DFT results

Formula; Space group; Method; Shortest O nearest-neighbour distance [angstrom]; Maximum distance from O to its first-shell neighbors [angstrom]
BaSrTi2O6 (BST50); #8; r2SCAN meta-GGA; 1.879; 2.109
WIr3O8; #12; DFT (PBEsol); 1.949; 2.045